Computed values

| Crystal | Space group | Theory | Remark | Result |
|---|---|---|---|---|
| Mo | Im-3m | r2SCAN | not checked against measurements | bulk Sharvin conductance per unit area in the [10-1] direction at 300 K 1.15 ×10¹⁵ S/m² |
| IrAl | Pm-3m | PBEsol on rescaled r²SCAN geometries | not checked against measurements | bulk Sharvin conductance per unit area in the [10-1] direction at 300 K 0.321 ×10¹⁵ S/m² |
| ZrN | Fm-3m | PBEsol + non-self-consistent spin-orbit coupling on rescaled r²SCAN geometries | not checked against measurements | bulk Sharvin conductance per unit area in the [011] direction at 300 K 1.14 ×10¹⁵ S/m² |
| TaP | I4_1md | PBEsol on rescaled r²SCAN geometries | not checked against measurements | bulk Sharvin conductance per unit area in the [100] direction at 300 K 0.0510 ×10¹⁵ S/m² |
| RuSi | Pm-3m | RPBE on rescaled r²SCAN geometries | not checked against measurements | bulk Sharvin conductance per unit area in the [011] direction at 300 K 0.441 ×10¹⁵ S/m² |
| Os | P6_3/mmc | PBEsol on rescaled r²SCAN geometries | not checked against measurements | bulk Sharvin conductance per unit area in the [1-210] direction at 300 K 1.19 ×10¹⁵ S/m² |
| IrSi | Pnma | r2SCAN | not checked against measurements | bulk Sharvin conductance per unit area in the [100] direction at 300 K 0.188 ×10¹⁵ S/m² |
| MoP | P-6m2 | PBEsol + non-self-consistent spin-orbit coupling on rescaled r²SCAN geometries | not checked against measurements | bulk Sharvin conductance per unit area in the [1-100] direction at 300 K 0.619 ×10¹⁵ S/m² |